Calculated properties

Crystal	Case	Functional	Remark	log10 of the net turnover frequency in s⁻¹ at 150 °C, neglecting competing reactions	log10 of the net turnover frequency in s⁻¹ at 250 °C, neglecting competing reactions	log10 of the net turnover frequency in s⁻¹ at 350 °C, neglecting competing reactions
OH-terminated amorphous SiO2 (4.1 OH nm⁻²)	reaction O-[C3H9Si]* + RuCpEt(CO)2 → O-Ru(C5H5)(CO)2* + [C3H9Si]Et (RuCpEt(CO)2 = dicarbonyl(cyclopentadienyl)(ethyl)ruthenium) at a full inhibitor layer of (dimethylamino)trimethylsilane (bound by SiMe3(NMe2) + H* → SiC3H9* + C2H7N; 2.8 per nm²), supercell area 1.45 nm², p_gas = 10 Pa	transition-state theory on optB88-vdW//r2SCAN+rVV10	not checked against measurements; from a constrained structure, not a true saddle; one patch of a glass that a learned potential made; the final products' energy is unknown; the slab has a lower form; with estimated vibrations	-39.4	-32.1	-27.1